[the Boltzmann equation for a metal (on r²SCAN's electron-phonon coupling, with PBEsol's spin-orbit correction)] PdPtAl4 in #123, spin-orbit: if heavy: intrinsic (phonon-limited) resistivity ρe-ph at room temperature (r²SCAN plus SOC correction, if any) = 8.58 micro-ohm cm, phonon-limited resistivity at room temperature along the most conductive direction (r2SCAN, with any spin-orbit correction) = 8.18 micro-ohm cm, resistivity along the most resistive direction divided by that along the least resistive (r²SCAN, any spin-orbit correction included) = 1.16, r2SCAN electron mean free path at room temperature, including any spin-orbit correction = 11.2 nm, r2SCAN Drude scattering time τ of electrons at room temperature, including any SOC correction = 10.3 fs, line resistivity at 8 nm linewidth and 300 K (square cross-section, r2SCAN with any spin-orbit coupling correction) = 18.3 micro-ohm cm
[r²SCAN+rVV10] LiSi3As3 in #55, temperature: 300: phonon thermal conductivity κph in the direction where it is highest, from the Boltzmann equation with r2SCAN at room temperature = 20.46 W m-1 K-1, mean κ_lat at room temperature with no phonon–isotope scattering (r2SCAN phonon BTE) = 9.01 W m-1 K-1, 4ph scattering rate Γ_4ph normalised by the total rate for heat-carrying modes at room temperature (BTE with r2SCAN force constants) = 11.5 %, cutoff MFP giving half of the total lattice thermal conductivity at room temperature by the BTE with the r2SCAN meta-GGA = 83.9 nm, r2SCAN phonon thermal conductivity in the a direction at room temperature from Boltzmann transport theory = 4.60 W m-1 K-1, r2SCAN lattice thermal conductivity κL in the b direction at room temperature from the phonon Boltzmann equation = 1.65 W m-1 K-1